Computed values

| Compound | Case | Theory | Remark | Bader charge q_mol of the molecule [e] | Maximum bond length in the molecule [Å] | Maximum host-atom displacement [Å] | Strain energy E_strain of the host glass [eV] |
|---|---|---|---|---|---|---|---|
| vitreous SiO2 | one CH4 molecule, transition-state structure in the ring of 7 Si and 7 O forming one cell's limiting constriction, whose centre lies 2.02 Å from the nearest atom of the undistorted network, shortest contact 1.96 Å from guest H to host O | r2SCAN+rVV10 | a learned potential made the glass | 0.00 | 1.086 | 0.80 | 0.76 |